The (0001) surface plane of α-quartz SiO2 in P3221 (7.4 Å slab) was studied in DFT-LDA, where its computed band gap equals 3.58 eV. Experimentally, bulk SiO2 (α-quartz, P3121) has a band gap of 8.9 eV. Within PET-OMat-S (machine-learned potential), rhombohedral GaVC2 in R3m is found to have a shear modulus (Hill average) of 49.52 GPa, a Young's modulus (Hill average) of 134.3 GPa, an elastic constant C11 of 253.5 GPa, an elastic constant C12 of 132.0 GPa, an elastic constant C13 of 102.0 GPa and an elastic constant C33 of 225.3 GPa. Within DFT (PBE), a bismuth-for-zirconium substitution (site 2 of 2) in orthorhombic HfZr3O8 in Pmm2 (1 of 6 replaced) is found to have a net spin moment of the cell of 0.996 μB and a largest spin moment on one atom of 0.175 μB. Within SevenNet-l3i5 (machine-learned potential), tetragonal Ga8SbAs7 in P-4m2 (dopants far apart) is found to have an interaction energy of the pair (negative for attraction) of 0.004 eV. Within DFT (PBE), the (010) surface plane of orthorhombic Na2CuO2 in Immm (9.1 Å slab) (remark: doubtful) is found to have a magnetic moment of 0.19 μB per atom. monoclinic Li2TaNbO6 in C2 was studied in DFT (PBE), where its formation energy equals -2.63 eV per atom. zinc-blende AlP in F-43m was studied in HSE06 hybrid DFT, where its computed band gap equals 2.36 eV. Experiment gives it a band gap of 2.45 eV (300 K). Within PBE+D3(BJ), a sheet of trigonal TiAsCl in P3m1 (1 ML) (remark: doubtful) is found to have an ionization energy of 5.04 eV. The (11-20) surface plane of hexagonal AgAl3 in P-6m2 (10.1 Å slab) was studied in DFT (PBEsol), where its density of states within about 0.2 eV of the Fermi level equals 0.435 states/eV per atom. A sheet of Bi3SbSeSTe4 was studied in HSEsol (remark: doubtful), where its ionization energy equals 5.65 eV. Pb substituting for Al in MnAl2O4 in I41/amd (1 in 8) was studied in r²SCAN+rVV10 (remark: doubtful), where its net spin moment of the cell equals 0.111 μB and its largest spin moment on one atom equals 3.961 μB. Within MACE-MPA-0+D3(BJ) (machine-learned potential), a neutral Mg vacancy in Mg3ZnO4 in Pm-3m (32-atom cell, from the pure elements) is found to have a formation energy of 6.65 eV. Within HSE06@PBE, the (11-20) surface plane of trigonal MgCdSe2 in P3m1 (8.6 Å slab) is found to have a computed smallest direct gap of 2.836 eV. The (110) surface plane of tetragonal LiCaMg2 in P4/mmm (10.2 Å slab) was studied in DFT (PBE) (remark: doubtful), where its density of states within about 0.2 eV of the Fermi level equals 0.817 states/eV per atom. The (11-20) surface of In2CO in P3m1 (3.7 Å film) was studied in DFT (PBE), where its ionization energy equals 5.14 eV. The (10-10) surface plane of alpha-NiS (8.8 Å slab) was studied in DFT (PBEsol), where its mean distance to the nearest neighbour equals 2.301 Å, its distance between the film's outermost nuclei equals 7.710 Å and its shortest distance between two atoms equals 2.286 Å. Within DFT (PBE), the (001) surface plane of TiO2-II in Pbcn (4.9 Å slab) is found to have a surface energy of 0.82 J/m². As measured, TiO2 (rutile, P42/mnm) has a mean surface energy of 2.2 J/m² (calorimetry). A sheet of alpha-SnO in P4/nmm (3 layers thick) was studied in vdW-DF-cx, where its ionization energy equals 4.20 eV. As measured, SnO (P4/nmm) has an ionisation energy of 4.65 eV (film, p-type, measured in air, photoelectron spectroscopy in air). A neutral silicon-on-germanium antisite defect in orthorhombic GeSi5 in Imm2 (supercell of 30 atoms) was studied in DFT (PBEsol), where its mean outward shift of the defect site's first shell of neighbours equals -0.039 Å and its largest shift of a host atom equals 0.040 Å. Within DFT-LDA, trigonal GaAlN2 in P3m1 is found to have a computed widest gap near the Fermi level of 3.058 eV and a computed gap between filled and empty levels of 3.058 eV. The (11-20) surface plane of rhombohedral Mg2CdZnS4 in R-3m (3.7 Å slab) was studied in DFT (PBEsol), where its mean distance to the nearest neighbour equals 2.341 Å, its distance between the film's outermost nuclei equals 3.089 Å and its shortest distance between two atoms equals 2.107 Å. Within MS2, the (110) surface plane of cubic HgTe in F-43m (9.2 Å slab) (remark: doubtful: it includes the strain energy of another functional's geometry) is found to have a surface energy of 0.16 J/m². Within DFT-LDA, the (110) surface plane of fluorite-type CoSi2 in Fm-3m (3.8 Å slab) (remark: doubtful: it includes the strain energy of another functional's geometry) is found to have a surface energy of 2.00 J/m². Within revPBE, the (0001) surface plane of trigonal CoCu2 in P-3m1 (19.0 Å slab) is found to have a work function of 4.73 eV. hexagonal HfZr5 in P6/mmm was studied in DFT (PBEsol), where its volume equals 22.0 Å³ per atom. Within PBEsol0, monoclinic HfZr2GeO8 in Pm is found to have a computed widest gap near the Fermi level of 6.239 eV and a computed gap between filled and empty levels of 6.239 eV. Within DFT (PBE), the (110) surface of cubic BAs in F-43m (10.2 Å film) is found to have a mean distance to the nearest neighbour of 2.049 Å, a distance between the film's outermost nuclei of 8.840 Å and a shortest distance between two atoms of 2.008 Å. Within CHGNet 0.3.0+D3(BJ) (machine-learned potential), monoclinic TaNbO5 in P21/m is found to have a volume of 14.2 Å³ per atom. The (11-20) surface plane of trigonal GaBNSb in P3m1 (3.4 Å slab) was studied in vdW-DF-cx, where its ionization energy equals 4.66 eV. The (110) surface of NbTe4 in P4/mcc (18.7 Å film) was studied in HSE06 hybrid DFT, where its computed band gap equals 0.00 eV. In experiments on bulk NbTe4 (P4/mcc), the band gap is 0 eV (metallic, no gap). The (0001) surface plane of rhombohedral InGaO3 in R-3 (9.4 Å slab) was studied in DFT (PBEsol), where its computed smallest direct gap equals 1.910 eV. As measured, bulk InGaO3 (β-Ga2O3 type, C2/m) has a band gap of 3.3 eV (approximate). Within DFT (PBE), the (0001) surface plane of beta-Si3N4 (7.3 Å slab) is found to have an ionization energy of 5.77 eV.